Calculated properties

* bare Ir(111), surface Ir atom (bonded to 9 Ir, and to N of the adsorbate; 0.1 Å above the adsorbate-free surface's top heavy atom; one of 2 alike) beside intact adsorbed N2H4, coverage 0.98 per nm²: r²SCAN+rVV10 min. Ir-Ir bond distance 2.69 angstrom, max. Ir-Ir bond distance 2.76 angstrom, d(Ir–N_ads) 2.14 angstrom